Simulation summary

AlN(0001) terminated by OH on 75 % and H2O on 25 % of the top-layer Al atoms, recoil ejection of N from the surface, N sitting 2.87 Å below the top atom, 4-fold coordinated to substrate Al, one run after a 16.32 eV kick straight out along the normal, lateral cell area 1.00 nm², 0 K by r2SCAN molecular dynamics => magnetic moment within the N's atomic spheres (at 3.66 fs) 0.00 μB, magnetic moment within the N's atomic spheres (at 7.65 fs) 0.00 μB, magnetic moment within the N's atomic spheres (at 11.51 fs) 0.00 μB, magnetic moment within the N's atomic spheres (at 17.58 fs) 0.90 μB, magnetic moment within the N's atomic spheres (at 25.24 fs) 1.17 μB, magnetic moment within the N's atomic spheres (at 33.28 fs) 1.41 μB
F-covered GaN(0001), θ = 0.75 per top Ga atom, recoil ejection of N from the surface, N sitting 2.34 Å below the top atom, 4-fold coordinated to substrate Ga, one run after a 11.44 eV kick straight out along the normal, lateral cell area 1.05 nm², 0 K by r2SCAN molecular dynamics => magnetic moment within the N's atomic spheres (at 4.37 fs) 0.00 μB, magnetic moment within the N's atomic spheres (at 9.12 fs) 0.00 μB, magnetic moment within the N's atomic spheres (at 13.68 fs) 0.11 μB, magnetic moment within the N's atomic spheres (at 20.43 fs) 0.99 μB, magnetic moment within the N's atomic spheres (at 29.15 fs) 1.40 μB, magnetic moment within the N's atomic spheres (at 40.68 fs) 1.71 μB
(10-10) surface of β-Si3N4 bearing 4.5 NH2 and 4.5 NH per nm², recoil ejection of N from the surface, N sitting 2.70 Å below the top atom, 3-fold coordinated to substrate Si, one run after a 17.59 eV kick straight out along the normal, lateral cell area 1.32 nm², 0 K by r2SCAN molecular dynamics => magnetic moment within the N's atomic spheres (at 3.53 fs) 0.00 μB, magnetic moment within the N's atomic spheres (at 7.42 fs) 0.00 μB, magnetic moment within the N's atomic spheres (at 11.32 fs) 0.00 μB, magnetic moment within the N's atomic spheres (at 17.73 fs) 1.10 μB, magnetic moment within the N's atomic spheres (at 26.86 fs) 1.48 μB, magnetic moment within the N's atomic spheres (at 37.25 fs) 1.72 μB